Simulation summary

(101) surface of α-cristobalite SiO2 with 4.9 Q³ silanols/nm², band of the Si-O stretch of OH bonded to Si (mixed with the bend of OH bonded to Si; motion of the slab's own bonds; one mode per cell) at the reacting site after the step O-MoOCl3* + H2S → O-MoOCl2(SH)* + HCl (earlier: MoOCl4 binds at O-H and loses Cl as HCl), A_cell = 1.6 nm²; r2SCAN+rVV10 (remark: such values missed their lab check in r2SCAN+rVV10; the product may have lower forms); band position (harmonic approximation): 943 cm-1